Calculated properties

LAK ΔSCF on r2SCAN geometries run on amorphous InGaZnO4 (cooled at 270 K/ps), In atom (with a share of the trapped electrons; neighbours O at 2.09, 2.22, 2.27, 2.39 and 2.43 Å; nearest metal In at 2.84 Å; 3.17 Å from the defect) at interstitial H (charge -1; as a hydroxyl; nearest metals Ga at 2.3 Å, Ga at 2.3 Å, Zn at 2.4 Å, Zn at 2.5 Å and In at 3.2 Å) (remark: not checked against measurements; a learned potential made the glass; metals trap two of the electrons, and in HSE06 such forms are almost never as stable as charge +1; includes a lasting rearrangement of the glass; without the cell's charged background, about 0.2 eV higher per unit of positive charge) finished: core-level In 3d binding-energy shift (relative to its element's mean in the defect-free film) = -0.30 eV